First-principles data

ThB12 (thorium dodecaboride) in Fm-3m | r2SCAN meta-GGA | bulk elastic modulus: 234 GPa
Ti2CuSb3 in P-4m2 | DFT (PBEsol) | bulk elastic modulus: 106 GPa
Pr2PdSi3 in P6/mmm | r2SCAN meta-GGA | bulk elastic modulus: 101 GPa
L12 Pd3Sn | r2SCAN meta-GGA | bulk elastic modulus: 167 GPa
CaSc2O4 (calcium scandate) in Fd-3m | r2SCAN meta-GGA | bulk elastic modulus: 145 GPa
Ge3Si in P-4m2 | r2SCAN meta-GGA | bulk elastic modulus: 78 GPa
Sc2In in P63/mmc | r2SCAN meta-GGA | bulk elastic modulus: 71 GPa
Sr3Nb2O8 in R-3 | r2SCAN+rVV10 | bulk elastic modulus: 91 GPa
ScCoB4 in Pbam | r2SCAN meta-GGA | bulk elastic modulus: 235 GPa
Fe6CoSi in P4/mmm | r2SCAN meta-GGA | bulk elastic modulus: 183 GPa
Hf3Ga2 in P4/mbm | DFT (PBEsol) | bulk elastic modulus: 131 GPa
TiWAu in P4/nmm | r2SCAN meta-GGA | bulk elastic modulus: 203 GPa